DFT results

[PBEsol+D3(BJ)] ordered MgS0.2Se0.2Te0.6 (R3m, #160): average volume per atom = 28.5 Å3/atom
[LDA] InAlBP3 (Pmn21): me* = 0.36 m0